When the band of the antisymmetric Si-O stretch of O bonded to two Si (the higher in wavenumber of 2 such; one mode per cell) at the reacting site after the step O-H* + O-SiCl3* → (O)2SiCl2* + HCl (earlier: SiCl4 binds at O-H and loses Cl as HCl) on SiO₂ (amorphous, surface OH: 4.1 nm⁻²) (in-plane cell area of 1.5 nm²) is calculated with DFT (PBEsol) (remark: not checked against measurements; one small patch, and a learned potential made the glass; the product may have lower forms; rough, from few k-points), the infrared band strength per cell, summed over the two in-plane axes is 260 km/mol.

We ran DFT (PBEsol) on the band of the scissor of NH2 bonded to Si (5 modes per cell) on amorphous Si₃N₄ slab bearing 4.3 NH₂ and 4.3 NH per square nanometer of surface (in-plane cell area of 1.2 nm²) (remark: not checked against measurements; one small patch, and a learned potential made the glass; rough, from few k-points) and found that its infrared band strength per cell, summed over the two in-plane axes is 110 km/mol.